| crystal | case | method | remark | mean magnitude of the ¹¹⁵In quadrupolar coupling constant C_Q over the 5 sites coordinated by 5 O [MHz] |
|---|---|---|---|---|
| amorphous In-Ga-Zn oxide (In:Ga:Zn = 2:3:1) | metal with a share of the trapped electrons at an O vacancy (charge 0) | DFT (r2SCAN) | such values missed their lab check, which had only other elements; a learned potential made the glass; some sites may ionize in a larger cell; some sites include a lasting rearrangement of the glass | 205 |